Simulation summary

When holes in Sr3WO6 (Cc) is calculated with hybrid DFT (HSE06) (remark: The holes are so heavy that they may hop rather than move in bands, which the calculation assumes), the S (300 K, doping 1e+18 cm⁻³) is 732 μV/K, the S (300 K, doping 1e+19 cm⁻³) is 534 μV/K, the S (300 K, doping 1e+20 cm⁻³) is 334 μV/K and the S (300 K, doping 1e+21 cm⁻³) is 127 μV/K.

We ran HSE06 + spin-orbit coupling on hole carriers in Ba2Ti4O9F2 (C2/m, No. 12) (remark: The holes are so heavy that they may hop rather than move in bands, which the calculation assumes) and found that its S (300 K, doping 1e+18 cm⁻³) is 784 μV/K, its S (300 K, doping 1e+19 cm⁻³) is 586 μV/K, its S (300 K, doping 1e+20 cm⁻³) is 387 μV/K and its S (300 K, doping 1e+21 cm⁻³) is 188 μV/K.